With rev-vdW-DF2, we obtain for CCHCCH(O)CH2CH2CC(ads) → CCCH2CH2CH(C)O(ads) + CHC(ads) on Ir(100) a C-C distance in the transition state (breaking bond) of 2.08 Å, a magnitude of the transition state's imaginary frequency (rigid slab) of 390 cm-1, a net Bader charge on the adsorbate in the transition state of -1.42 e and a zero-point correction to the forward barrier of -0.10 eV.